DFT results

crystal & symmetry & system & method & remark & result \\
\hline
CF-type CaAl₂O₄ & - & -3% biaxial strain parallel to (001) & PET-OMat-S (machine-learned potential) & - & energy relative to the unstrained cell 21.62 meV/atom; mean in-plane stress, positive in tension -12.47 GPa \\
inverse Heusler Fe₂CoGe & - & -1% biaxial strain parallel to (110) & MACE-MPA-0 (machine-learned potential) & - & energy relative to the unstrained cell 2.872 meV/atom; mean in-plane stress, positive in tension -3.971 GPa \\
A15 Ti₃Ir & Pm-3n & +2% [001] uniaxial strain & MACE-MPA-0 (machine-learned potential) & - & energy relative to the unstrained cell 1.716 meV/atom; uniaxial stress, positive in tension 1.806 GPa \\
montroydite (HgO) & Pnma & -1.5% [100] uniaxial strain & rev-vdW-DF2 & - & energy relative to the unstrained cell 0.990 meV/atom; uniaxial stress, positive in tension -1.241 GPa \\
NiPtAl₂ & P4/mmm & under +1.5% shear between [100] and [001] & PET-OMat-S (machine-learned potential) & - & energy relative to the unstrained cell 0.901 meV/atom; shear stress 1.396 GPa \\
BaB2O4 & R3c & -2% uniaxial strain along [0001] & DFT-r2SCAN & - & energy relative to the unstrained cell 0.876 meV/atom; uniaxial stress, positive in tension -1.046 GPa \\
Sr₄Ag₃Sn & Pmm2 & (001) biaxial strain, ε∥ = +3%, ε⊥ = 0 & DFT-PBEsol & doubtful & energy relative to the unstrained cell 11.56 meV/atom \\
NaAgCdSeS & P3m1 & +1.5% [1-100] uniaxial strain & DFT-r2SCAN & - & energy relative to the unstrained cell 0.736 meV/atom; uniaxial stress, positive in tension 0.750 GPa \\
Mg2Pb3Se3S2 & Imm2 & +1.5% uniaxial strain along [100], other dimensions held & SevenNet-0 (machine-learned potential) & - & energy relative to the unstrained cell 1.514 meV/atom; uniaxial stress, positive in tension 1.264 GPa \\
Sr2Ag2PSb & P-6m2 & +1.5% biaxial strain in the (10-10) plane & HSE12s+SOC & - & energy relative to the unstrained cell 3.309 meV/atom; mean in-plane stress, positive in tension 1.305 GPa \\
Rb₂KAs & P6₃/mmc & +0.5% biaxial strain parallel to (0001) & MACE-MPA-0 (machine-learned potential) & - & energy relative to the unstrained cell 0.230 meV/atom; mean in-plane stress, positive in tension 0.170 GPa \\
SrRuO₃ & Imma & (010) biaxial strain, ε∥ = +2%, ε⊥ = 0 & PET-OMat-S (machine-learned potential) & - & energy relative to the unstrained cell 11.29 meV/atom; mean in-plane stress, positive in tension 6.989 GPa \\
C₁₀H₈N₆ & P2₁/c & under +1.12% shear between [100] and [010] & PET-MAD-S 1.6+D3(BJ) (machine-learned potential) & - & energy relative to the unstrained cell 0.028 meV/atom; shear stress 0.086 GPa \\
ScZnGaO₄ & R3m & +2.4% biaxial strain parallel to (0001) & PET-OMAD-S+D3(BJ) (machine-learned potential) & - & energy relative to the unstrained cell 11.13 meV/atom; mean in-plane stress, positive in tension 6.386 GPa \\
Sc₂TiCu & P4/mmm & -0.5% [001] uniaxial strain & PET-MAD-S 1.6 (machine-learned potential) & - & energy relative to the unstrained cell 0.095 meV/atom; uniaxial stress, positive in tension -0.309 GPa \\
HfZrSn₂S₈ & C2/m & +2.4% biaxial strain parallel to (001) & SevenNet-l3i5 (machine-learned potential) & - & energy relative to the unstrained cell 6.258 meV/atom; mean in-plane stress, positive in tension 1.651 GPa \\